Simulation summary

monoclinic HfO<sub>2</sub> (space group #14), W in an interstitial position, charge -1, spin 1/2, about C1 symmetry, nucleus: O with 3 Hf at 2.13 to 2.21 Å and 1 W at 2.14 Å, 2.14 Å from the atom with the most spin | DD-PBE0 on HSE06 geometries (remark: the sign means little, as η is near 1) | ¹⁷O C<sub>Q</sub>: -2.64 MHz
monoclinic ZrO<sub>2</sub>, Zr-site Mg, charge -1, spin 1/2, about C1 symmetry, nucleus: O with 3 Zr at 2.05 to 2.20 Å, 2.71 Å from the atom with the most spin | DD-PBE0 on HSE06 geometries (remark: this charge is never the stable one; the sign means little, as η is near 1) | ¹⁷O C<sub>Q</sub>: -1.28 MHz
α-Al<sub>2</sub>O<sub>3</sub> (space group #167), vacancy on the O sublattice next to Al-site Si, charge 0, spin 1/2, about C1 symmetry, nucleus: O with 3 Al at 1.81 to 1.90 Å, 2.2 Å from the atom with the most spin | r2SCAN on HSE06 geometries (remark: this charge is never the stable one) | ¹⁷O C<sub>Q</sub>: 1.96 MHz | site spin magnetisation (Voronoi-cell integration): 0.044 electrons
alpha-quartz SiO2 (space group P3221), N on O's site next to interstitial H, charge -1, spin 1/2, about C1 symmetry, nucleus: O with 2 Si at 1.60 to 1.68 Å, 2.73 Å from the atom with the most spin | r2SCAN on HSE06 geometries (remark: this charge is never the stable one) | ¹⁷O C<sub>Q</sub>: -4.73 MHz | site spin magnetisation (Voronoi-cell integration): 0.091 electrons
wurtzite ZnO (space group P63mc), Se on O's site, charge +1, spin 1/2, about C1 symmetry, nucleus: O with 4 Zn at 1.93 to 2.02 Å, 3.21 Å from the atom with the most spin | r2SCAN on HSE06 geometries | ¹⁷O C<sub>Q</sub>: -1.02 MHz | site spin magnetisation (Voronoi-cell integration): 0.079 electrons
InGaZnO<sub>4</sub> (indium gallium zinc oxide) (space group #10), native O interstitial next to In-site Hf, Ga and Zn ordered in rows, charge +2, spin 1/2, on the In site with 6 O at a mean 2.19 Å, about Cs symmetry, nucleus: O with 1 O at 1.32 Å, 1 Ga at 2.22 Å and 1 Hf at 2.30 Å, part of the defect and with the most spin | PBEsol on HSE06 geometries (remark: the sign means little, as η is near 1) | ¹⁷O C<sub>Q</sub>: 11.3 MHz
β-Ga2O3 (space group C2/m), interstitial O next to interstitial O, charge -1, spin 1/2, about Ci symmetry, nucleus: O with 1 O at 1.30 Å and 1 Ga at 1.97 Å, part of the defect and with the most spin, mean of 2 alike | PBEsol on HSE06 geometries (remark: this charge is never the stable one; the sign means little, as η is near 1) | ¹⁷O C<sub>Q</sub>: -13.9 MHz
hafnon (HfSiO<sub>4</sub>), H in an interstitial position next to a vacancy on the O sublattice, charge -2, spin 1/2, about C1 symmetry, nucleus: O with 1 Si at 1.72 Å and 2 Hf at 2.09 to 2.21 Å, 3.79 Å from the atom with the most spin | PBEsol on HSE06 geometries (remark: the sign means little, as η is near 1) | ¹⁷O C<sub>Q</sub>: 2.50 MHz
periclase (MgO), H in an interstitial position next to a vacancy on the Mg sublattice, charge +1, spin 1, about Cs symmetry, nucleus: O with 6 Mg at 2.08 to 2.14 Å, 5.11 Å from the atom with the most spin, mean of 2 alike | r2SCAN on HSE06 geometries (remark: HSE06, which gave the structure, may spread the hole too far) | ¹⁷O C<sub>Q</sub>: -0.70 MHz | site spin magnetisation (Voronoi-cell integration): 0.037 electrons
anatase TiO2 (space group I41/amd), N on O's site next to interstitial H, charge +1, spin 1/2, about Cs symmetry, nucleus: O with 3 Ti at 1.92 to 2.05 Å, 2.55 Å from the atom with the most spin, mean of 2 alike | r2SCAN on HSE06 geometries (remark: this charge is never the stable one) | ¹⁷O C<sub>Q</sub>: 1.74 MHz | site spin magnetisation (Voronoi-cell integration): 0.056 electrons
bixbyite In<sub>2</sub>O<sub>3</sub> (space group #206), native O interstitial next to H in an interstitial position, charge 0, spin 1/2, about C1 symmetry, nucleus: O with 2 In at 2.13 to 2.18 Å and 1 O at 2.42 Å, part of the defect and with the most spin | r2SCAN on HSE06 geometries (remark: this charge is never the stable one) | ¹⁷O C<sub>Q</sub>: -12.6 MHz | site spin magnetisation (Voronoi-cell integration): 0.720 electrons
quartz-type GeO<sub>2</sub>, H in an interstitial position, charge 0, spin 1/2, about C1 symmetry, nucleus: O with 2 Ge at 1.74 to 1.82 Å, 1.82 Å from the atom with the most spin | r2SCAN on HSE06 geometries (remark: this charge is never the stable one; the sign means little, as η is near 1) | ¹⁷O C<sub>Q</sub>: 6.16 MHz